Computed values

1. CrGaV2O8 [C2/m]: PBEsol Hill-averaged shear modulus G_H 59.09 GPa, polycrystalline Young's modulus (Hill) 149.1 GPa, largest on-site spin moment 2.353 Bohr magnetons, Poisson's ratio from the Hill-averaged bulk and shear moduli 0.262, longitudinal sound velocity v_l (polycrystalline) 6.559 km s⁻¹, S-wave velocity of the polycrystalline material 3.725 km s⁻¹
2. K4SSe [P4/mmm]: PBEsol Hill-averaged shear modulus G_H 9.40 GPa, polycrystalline Young's modulus (Hill) 24.25 GPa, C11 31.39 GPa, C12 14.27 GPa, C13 12.00 GPa
3. Ni4SnSiO8 [F-43m]: PBEsol Hill-averaged shear modulus G_H 53.89 GPa, polycrystalline Young's modulus (Hill) 148.0 GPa, highest zone-center phonon frequency of the computed cell 727.7 1/cm, largest on-site spin moment 1.557 Bohr magnetons, enthalpy of mixing ΔH_mix from the Fd-3m end members Ni2SiO4 and Ni2SnO4 20.82 meV/atom, Poisson's ratio from the Hill-averaged bulk and shear moduli 0.373
4. MgSb2F8 [C2/m]: HSE06+D3(BJ) Hill-averaged shear modulus G_H 18.41 GPa, polycrystalline Young's modulus (Hill) 47.69 GPa, Poisson's ratio from the Hill-averaged bulk and shear moduli 0.295
5. Rb2H2SSe [Pm]: SevenNet-l3i5 (machine-learned potential) Hill-averaged shear modulus G_H 4.44 GPa, polycrystalline Young's modulus (Hill) 11.31 GPa, Poisson's ratio from the Hill-averaged bulk and shear moduli 0.275, longitudinal sound velocity v_l (polycrystalline) 2.290 km s⁻¹, S-wave velocity of the polycrystalline material 1.276 km s⁻¹, elastic Debye temperature θ_D 137.9 K
6. MgAg2SiS4 [I-4]: PET-OMat-S (machine-learned potential) Hill-averaged shear modulus G_H 18.11 GPa, polycrystalline Young's modulus (Hill) 49.15 GPa, C11 74.87 GPa, C12 49.44 GPa, C13 48.62 GPa, C33 72.86 GPa
7. BaAg2As4 [Fddd]: r2SCAN Hill-averaged shear modulus G_H 9.84 GPa, polycrystalline Young's modulus (Hill) 27.07 GPa, Poisson's ratio from the Hill-averaged bulk and shear moduli 0.375, longitudinal sound velocity v_l (polycrystalline) 2.842 km s⁻¹, S-wave velocity of the polycrystalline material 1.271 km s⁻¹, elastic Debye temperature θ_D 145.2 K
8. Hf3PtAl3Si2 [P-62m]: MACE-MPA-0 (machine-learned potential) Hill-averaged shear modulus G_H 68.25 GPa, polycrystalline Young's modulus (Hill) 178.6 GPa, C11 219.0 GPa, C12 118.2 GPa, C13 123.4 GPa, C33 234.6 GPa
9. RhIn2 [P4/mmm]: PET-OMat-S (machine-learned potential) Hill-averaged shear modulus G_H 34.76 GPa, polycrystalline Young's modulus (Hill) 91.82 GPa, C11 146.3 GPa, C12 30.91 GPa, C13 66.90 GPa, C33 154.3 GPa
10. Sn5Ge2Si3 [Imm2]: MACE-MPA-0 (machine-learned potential) Hill-averaged shear modulus G_H 17.79 GPa, polycrystalline Young's modulus (Hill) 48.17 GPa, Poisson's ratio from the Hill-averaged bulk and shear moduli 0.354, empirically predicted hardness H_V 2.686 GPa, longitudinal sound velocity v_l (polycrystalline) 4.007 km s⁻¹, S-wave velocity of the polycrystalline material 1.905 km s⁻¹
11. TaTe4 [P4/mcc]: PET-OMAD-S (machine-learned potential) Hill-averaged shear modulus G_H 21.73 GPa, polycrystalline Young's modulus (Hill) 53.73 GPa, C11 80.49 GPa, C12 11.07 GPa, C13 9.67 GPa, C33 83.97 GPa
12. Ca2Zn2In [Immm]: PET-MAD-S 1.6 (machine-learned potential) Hill-averaged shear modulus G_H 23.00 GPa, polycrystalline Young's modulus (Hill) 58.05 GPa, Poisson's ratio from the Hill-averaged bulk and shear moduli 0.262, longitudinal sound velocity v_l (polycrystalline) 3.990 km s⁻¹, S-wave velocity of the polycrystalline material 2.266 km s⁻¹, elastic Debye temperature θ_D 259.5 K